Computed values

r2SCAN+rVV10 gives a wurtzite Al0.67Sc0.33N(0001) capacitor with short-circuited Pt(111) electrodes (8 cation planes thick, ordered alloy with zigzag chains of the rarer cation, fcc Pt strained to fit the film, single domain, with 1/3 O added for each outermost cation at its top interface, polarized toward the top interface, at the interface that the polarization points away from) (remark: not checked against measurements; an interface reacted) an areal number density of film Al to electrode Pt contacts of 21.7 per nm², a min. contact length (film Al to electrode Pt) of 2.99 Å and a mean separation of film Al and electrode Pt atoms in contact across the interface of 3.04 Å.